At the RPBE level, the jump of one host Zr atom into a neighboring Zr vacancy in Zr3Al in Pm-3m (3.1 Å jump with fractional vector 0.5, 0, 0.5) (remark: not checked against measurements) shows a saddle-point energy relative to the initial state of 0.99 eV.
According to PBEsol, the impurity-diffusion jump of one manganese atom into a neighboring niobium vacancy in cubic niobium (Nb) in Im-3m (migration path of 2.86 Å, initial-to-final site vector (0.5, 0.5, 0.5) in crystal coordinates) (remark: not checked against measurements) has a saddle-point energy relative to the initial state of 0.94 eV.